r2SCAN run on BaMgAu2Zn [I-4m2] finished: formation energy from the elements = -0.6 eV per atom
vdW-DF2 run on orthorhombic GaAl3Sb2As2 [#25] finished: formation energy from the elements = -0.4 eV per atom
r2SCAN run on Hf4ZrTiN4 [P2/m] finished: near-Fermi-level density of states (DOS, window half-width ≈ 0.4 eV) = 0.409 states/eV per atom, highest phonon frequency at q = 0 for the cell used in the calculation = 553.8 1/cm, mixing enthalpy with respect to R-3m Hf2ZrN2 and R-3m Hf2TiN2 = 11.20 meV/atom
PBEsol run on tetragonal CaZr2Co2 [#139] finished: wavenumber of the lowest-lying optical phonon at the Brillouin zone centre (negative if imaginary) = 118.5 1/cm
HISS+SOC run on orthorhombic Zr2AuZn [#47] finished: near-Fermi-level density of states (DOS, window half-width ≈ 0.2 eV) = 0.642 states/eV per atom, mean Fermi velocity ⟨vF⟩ = 5.458 10⁵ m/s
HSE06 run on β-Cr2N [#162] finished: formation energy from the elements = 0.4 eV per atom; vs expt.: formation enthalpy = -31 kcal/mol, or -0.448 eV/atom
MACE-MPA-0 (machine-learned potential) run on orthorhombic Ba4P2S [#64] finished: highest phonon frequency at q = 0 for the cell used in the calculation = 273.8 1/cm
AK13 run on rhombohedral Ga3AlPAs3 [#160], (11-20) in-plane biaxial strain of -2.4% finished: calculated min. direct gap = 1.734 eV
r2SCANh run on B3 AlP, (110) in-plane biaxial strain of -1% finished: calculated min. direct gap = 4.546 eV, strain-induced change in total energy = 2.552 meV/atom, average in-plane stress (σxx + σyy)/2 (tensile > 0) = -1.963 GPa; vs expt.: unstrained AlP (zincblende, F-43m): smallest direct gap = 3.58 eV (300 K)
PET-OMAD-S (machine-learned potential) run on LaInS2 [R-3m] finished: GH = 14.90 GPa, E_Hill = 41.16 GPa, elastic stiffness constant C11 = 73.51 GPa, elastic stiffness constant C12 = 45.95 GPa, elastic stiffness constant C13 = 50.81 GPa, elastic stiffness constant C33 = 80.16 GPa
LDA run on monoclinic K2NaRhI4Br2 [#12] finished: volume = 33 Å3/atom
HISS run on monoclinic Tl2SnZn2Te4 [#12] finished: volume = 32 Å3/atom
GFN1-xTB (tight binding) run on monoclinic In2GaAlAsP3 [#8] finished: highest phonon frequency at q = 0 for the cell used in the calculation = 409.4 1/cm
optB88-vdW run on monoclinic MoPt2S6 [#12] finished: near-Fermi-level density of states (DOS, window half-width ≈ 0.2 eV) = 0.316 states/eV per atom, degree of spin polarisation around EF = 62.99 %, maximum local spin moment = 1.331 Bohr magnetons
HSE06 run on rhombohedral CsBaN3O6 [#146], lattice parameters set to CsCaN3O6 values finished: calculated min. direct gap = 4.237 eV
PET-MAD-S 1.6+D3(BJ) (machine-learned potential) run on rhombohedral LaHF2 [#160] (remark: doubtful: it relaxed to a cell whose proportions differ from the given one's by over 8%) finished: wavenumber of the lowest-lying optical phonon at the Brillouin zone centre (negative if imaginary) = 164.9 1/cm
r2SCAN run on monoclinic Hf3TeSe2H3I3 [#8] (remark: doubtful: it includes the strain energy of another functional's geometry) finished: mixing enthalpy with respect to R3m HfTeHI and R3m HfSeHI = 0.522 meV/atom
PBEsol run on tetragonal SrGaScS4 [#125] finished: formation energy from the elements = -1.5 eV per atom
AM05 run on monoclinic KRbCaZn2Se4 [#8] (remark: doubtful) finished: hole effective mass mh* harmonically averaged over directions = 0.762 m_e
r2SCAN run on tetragonal LaCo2Ga2B [#123] finished: magnetic moment per atom = 0.3 Bohr magnetons per atom
r2SCAN+D3(BJ) run on tetragonal Ta2Se [#129], uniaxially strained by -2.4% along [110] finished: avg. transverse strain εT = 0.777 %
r2SCAN run on monoclinic CdHgZn2S4 [#8], at 2 GPa (remark: without LO-TO splitting) finished: ω_max(Γ) = 330 1/cm
PBEsol run on tetragonal CaPbN2 [#122] finished: hole effective mass mh* harmonically averaged over directions = 1.063 m_e
PBEsol run on monoclinic Sc2S3 [#12], uniaxially strained by -2.25% along [010] finished: strain-induced change in total energy = 3.845 meV/atom, uniaxial stress σ (positive in tension) = -2.690 GPa